Calculated properties

monoclinic hafnium oxide, Sn_Hf defect, net spin 0 μB at charge 0 and 1 μB at charge -1
functional: HSE06
remark: one charge is never the lowest (negative U); such energies were too low in their lab check
optical ionization energy (vertical) for electron detrapping from charge -1: 2.29 eV